Computed values

C₄HfNbTa₂ (I4/mmm); DFT (PBEsol); lattice parameter a 4.479 Å; cell length c 8.955 Å; mass density 12.60 g/cm^3; mean nearest-neighbour distance 2.239 Å; d_min(C–first shell) 2.238 Å; longest C–neighbour distance in the first coordination sphere 2.240 Å
In₂N₅Sc₂Y (R3m), +0.8% isotropic strain within the (0001) plane; DFT-LDA; lattice parameter a 3.283 Å; cell length c 39.21 Å; mass density 6.512 g/cm^3; mean nearest-neighbour distance 2.284 Å; d_min(In–first shell) 2.304 Å; longest In–neighbour distance in the first coordination sphere 2.327 Å